First-principles data

Calculations on Na5Li3Ti2S8 in C2/c with r2SCAN yield a calculated least direct gap of 2.69 eV.

Calculations on Rb2Cu2PuS4 in C2/m with HSE06 yield a calculated least direct gap of 1.01 eV.

With HSE06, we obtain for UTe2Br2 in P-1 a calculated least direct gap of 1.53 eV.

With HSE06, we obtain for C14H10N2OS in Pc a calculated least direct gap of 2.66 eV and a calculated band gap with spin-orbit coupling of 2.65 eV.

Calculations on C20H10F8O4 in P-1 with HSE06 yield a calculated least direct gap of 3.43 eV and a calculated band gap with spin-orbit coupling of 3.29 eV.

Calculations on C16H16I2O14Zn2 in C2 with HSE06 yield a calculated least direct gap of 4.27 eV, a calculated band gap with spin-orbit coupling of 4.15 eV and a calculated least direct gap with spin-orbit coupling of 4.18 eV.

With r2SCAN, we obtain for Na6Po2O in P-3m1 a calculated least direct gap of 1.42 eV and a calculated band gap with spin-orbit coupling of 0.90 eV.

Calculations on Tl2PuI2Br4 in Immm with HSE06 yield a calculated least direct gap of 1.64 eV.

With r2SCAN, we obtain for Ti2Fe3As2 in R3m a calculated least direct gap of 1.05 eV.

With r2SCAN, we obtain for CaScS2F in P4/nmm a calculated least direct gap of 0.54 eV.

With GW (G0W0@r²SCAN), we obtain for In2TeSe in P-6m2 a calculated least direct gap of 0.90 eV, a quasiparticle weight at valence top of 0.75, a quasiparticle weight at conduction bottom of 0.76, a calculated band gap with spin-orbit coupling of 0.80 eV and a calculated least direct gap with spin-orbit coupling of 0.80 eV.

With HSE06, we obtain for Ac4N2Te2S in C2/m a calculated least direct gap of 1.55 eV, a calculated band gap with spin-orbit coupling of 1.38 eV and a calculated least direct gap with spin-orbit coupling of 1.41 eV.

With HSE06, we obtain for Cs2YF5 in P4/mmm a calculated least direct gap of 8.21 eV and a calculated band gap with spin-orbit coupling of 8.18 eV.

With HSE06, we obtain for wurtsalt ZnZrN2 a calculated least direct gap of 3.94 eV and a calculated band gap with spin-orbit coupling of 3.20 eV.

With HSE06, we obtain for CsTlGa2Br8 in R-3 a calculated least direct gap of 4.54 eV, a calculated band gap with spin-orbit coupling of 4.26 eV and a calculated least direct gap with spin-orbit coupling of 4.41 eV.

Calculations on Na3Cu2IrO6 in C2/m with r2SCAN yield a calculated least direct gap of 0.22 eV.

With HSE06, we obtain for Hg(AsF6)F in P21/c a calculated least direct gap of 4.65 eV, a calculated band gap with spin-orbit coupling of 4.42 eV and a calculated least direct gap with spin-orbit coupling of 4.49 eV.

With r²SCAN+rVV10, we obtain for Bi2SnTe4 in Cmcm a calculated least direct gap of 0.70 eV and a calculated band gap with spin-orbit coupling of 0.00 eV.

Calculations on ZnAl2Te3Se in P1 with GW (G0W0@r²SCAN) yield a calculated least direct gap of 3.01 eV, a quasiparticle weight at valence top of 0.78, a quasiparticle weight at conduction bottom of 0.79, a calculated band gap with spin-orbit coupling of 2.65 eV and a calculated least direct gap with spin-orbit coupling of 2.81 eV.

With HSE06, we obtain for PbPaBr6 in R-3 a calculated least direct gap of 3.07 eV.

Calculations on Cs2GaTiI6 in Immm with HSE06 yield a calculated least direct gap of 2.02 eV and a calculated band gap with spin-orbit coupling of 1.92 eV.

Calculations on RbAg2SbS4 in P3221 with r²SCAN+rVV10 yield a calculated least direct gap of 1.15 eV and a calculated band gap with spin-orbit coupling of 1.02 eV.

Calculations on K2BeF4 in Pnma with r2SCAN yield a calculated least direct gap of 8.12 eV.

Calculations on Cs2(PF6)F2 in C2/m with HSE06 yield a calculated least direct gap of 4.39 eV.